| compound | space group | system | method | result | lab value |
|---|---|---|---|---|---|
| LiGaSnS4 | I-4, #82 | - | DFT-PBEsol | static dielectric constant κ 8.7 | - |
| magnesium dititanate | Pmmn, #59 | - | WC | enthalpy of formation -3.11 eV per atom | MgTi2O5 (Cmcm): formation enthalpy = -2508.1 kJ/mol (298 K) |
| ScNbRuFe | F-43m, #216 | - | MACE-MPA-0 (machine-learned potential) | volume per atom 15.7 Å3/atom | - |
| H6O2ICl | R3m, #160 | - | PET-MAD-S 1.6+D3(BJ) (machine-learned potential) | minimum optical phonon frequency ω_min at the Γ point (imaginary modes negative) 68.96 cm^-1 | - |
| ordered Mg0.2Hg0.8S0.6Te0.4 | R3m, #160 | - | DFT-r2SCAN | lattice constant a 4.353 Å; c-axis length 53.52 Å; crystal density 6.681 g/cm3; mean nearest-neighbour distance 2.625 Å | - |
| GePb2 | P3m1, #156 | - | DFT-HSE06 | theoretical bandgap energy 0.00 eV | - |
| RuAsP | Pmn21, #31 | - | PET-OMat-S+D3(BJ) (machine-learned potential) | enthalpy of formation -0.54 eV per atom | - |
| TiGeAs | I4mm, #107 | - | DFT-PBEsol | minimum optical phonon frequency ω_min at the Γ point (imaginary modes negative) 139.0 cm^-1 | - |
| Gd3InO | P-4m2, #115 | - | DFT-HSE06 | enthalpy of formation -1.42 eV per atom | - |
| Al2TaAsO8 | Cmmm, #65 | - | DFT-r2SCAN | volume per atom 9.6 Å3/atom | - |
| Sr3MgAg2 | P4/mmm, #123 | - | DFT-HSE06 | volume per atom 33.2 Å3/atom | - |
| Ti3C2Sn MAX phase | P63/mmc, #194 | - | HISS | volume per atom 12.9 Å3/atom | - |
| MgYInSiO6 | R3 | - | DFT (LDA) | enthalpy of formation -2.98 eV per atom | - |
| ordered Hg0.125Zn0.875S0.5Se0.5 | P3m1, #156 | - | DFT-PBEsol | θ_D from elastic constants 274.6 K | - |
| delta-titanium nitride | - | under biaxial strain of +1.2% in the (111) plane | DFT (LDA) | basal-plane resistivity scaling figure of merit (ρ_0λ) 6.018 10⁻¹⁶ Ω m²; c-axis resistivity–mean free path product 5.789 10⁻¹⁶ Ω m²; total energy per atom referenced to zero strain 4.781 meV per atom; average in-plane stress (tensile positive) 7.184 GPa | - |
| Tl3In5S4 | P3m1, #156 | - | DFT-PBEsol | near-Fermi-level density of states (DOS, window half-width ≈ 0.4 eV) 0.267 states/eV per atom; highest Gamma-point phonon wavenumber of the calculated cell 211.7 cm^-1; formation energy referenced to the P-3m1 phases of In2S and Tl2S -4.422 meV per atom | - |